DFT results

Within EAM (force field), orthorhombic Zr₄PdAg (space group Cmmm) (remark: doubtful: it relaxed to a cell whose proportions differ from the given one's by over 8%; without LO-TO splitting) is found to have an ω_max(Γ) of 196 1/cm.